NbMoO4 in No. 113 by r²SCAN+DMFT at 600 K with no U on the anions, paramagnetic, at long wavelengths => static electronic refractive index (DFT+DMFT) 2.87
Ni7GeO12 in No. 1 by r²SCAN+DMFT at 600 K with no U on the anions, paramagnetic, at long wavelengths => static electronic refractive index (DFT+DMFT) 3.74
MnPtO4 in No. 13, double counting: following, bands: pbesol, kelvin: 600, wavelength: 633 by PBEsol+DMFT at 600 K with no U on the anions, paramagnetic, at long wavelengths => static electronic refractive index (DFT+DMFT) 3.45
VWO4 in No. 109 by r²SCAN+DMFT at 600 K with no U on the anions, paramagnetic, at long wavelengths => static electronic refractive index (DFT+DMFT) 2.90
PrFeO4 in No. 14, double counting: following, bands: pbesol, kelvin: 600, wavelength: 633 by PBEsol+DMFT at 600 K with no U on the anions, paramagnetic, at long wavelengths => static electronic refractive index (DFT+DMFT) 3.40
HgNiMn2O6 in No. 12 by r²SCAN+DMFT at 600 K with no U on the anions, paramagnetic, at long wavelengths => static electronic refractive index (DFT+DMFT) 2.25
ferberite (FeWO4) in No. 13, double counting: following, bands: pbesol, kelvin: 600, wavelength: 633 by PBEsol+DMFT at 600 K with no U on the anions, paramagnetic, at long wavelengths => static electronic refractive index (DFT+DMFT) 2.46; vs expt.: FeWO4 (ferberite, P2/c): refractive index 2.25 (at 589 nm, single value listed)
V2WO6 in No. 136, double counting: following, bands: r2scan, kelvin: 600, wavelength: 633 by r²SCAN+DMFT at 600 K with no U on the anions, paramagnetic, at long wavelengths => static electronic refractive index (DFT+DMFT) 3.43
Cr3O4 in No. 141, double counting: following, bands: r2scan, kelvin: 600, wavelength: 633 by r²SCAN+DMFT at 600 K with no U on the anions, paramagnetic, at long wavelengths => static electronic refractive index (DFT+DMFT) 2.36
TlBiNiMnO6 in No. 7, double counting: following, bands: r2scan, kelvin: 600, wavelength: 633 by r²SCAN+DMFT at 600 K with no U on the anions, paramagnetic, at long wavelengths => static electronic refractive index (DFT+DMFT) 2.98
GdNiO2 in No. 12 by r²SCAN+DMFT at 600 K with no U on the anions, paramagnetic, at long wavelengths => static electronic refractive index (DFT+DMFT) 2.11
CuCrS2 in No. 11, double counting: following, bands: r2scan, kelvin: 600, wavelength: 633 by r²SCAN+DMFT at 600 K with no U on the anions, paramagnetic, at long wavelengths => static electronic refractive index (DFT+DMFT) 3.71